Crystal; Symmetry; Functional; me* [m_e]
Ba₂CdSe₃; Pnma; r2SCAN+rVV10; 0.28
Na₆MnS₄; P6₃mc; DFT-r2SCAN; 0.37
CsInBiH; P3m1; r2SCAN+rVV10; 0.04
PbMnCl₆; C2/c; r2SCAN+U+rVV10; 2.00
CuInHfS₃; Cmcm; DFT-r2SCAN; 0.70
C₆H₁₅Cl₃N₃P₃; P-1; r2SCAN+rVV10; 0.85
Ag₃Ga(PO₄)₂; C2/m; DFT-r2SCAN; 0.51
C16H10Br12; P-1; r2SCAN+rVV10; 3.80